| Compound | Space group | Method | Density of states at the Fermi level [per eV per atom] |
|---|---|---|---|
| Ti$_4$GaPN$_2$ | P-6m2 | r²SCAN | 0.32 |
| HfAg$_2$ | I4/mmm | r²SCAN | 0.30 |
| Ti$_2$PTe$_2$ | R-3m | r²SCAN+rVV10 | 0.40 |
| Cu2Cr3TiS8 | R-3m | r²SCAN | 0.36 |